Simulation summary

[r2SCAN] Hf2ZrN [C2, No. 5]: density = 10.85 g/cm³, mean distance to the nearest neighbour = 2.241 Å, lattice constant a = 5.614 Å, lattice constant b = 9.665 Å, lattice constant c = 5.216 Å, β of the conventional cell = 90.69 °
[PET-MAD-S 1.6 (machine-learned potential)] Cs2Ba2BiSb [P-4m2, No. 115]: lowest optical phonon at the zone centre (negative if imaginary) = 21.41 cm⁻¹
[PBEsol] Mn3Pb [P63/mmc, No. 194]: net moment = 1.21 μB per atom
[r2SCAN] V4CP2N [P-3m1, No. 164]: volume = 11.0 Å³ per atom
[r2SCAN] Mg2SeTe [P4/mmm], +1.12% shear strain between [100] and [001]: energy relative to the unstrained cell = 0.359 meV/atom, shear stress = 0.438 GPa
[LDA] PtSnO [P3m1, No. 156]: volume = 15.4 Å³ per atom
[r2SCAN] AgCuZnSiSe4 [I-4, No. 82]: energy of formation = -0.46 eV per atom
[r2SCAN] RuNiSi2 [Cm, No. 8]: volume = 12.0 Å³ per atom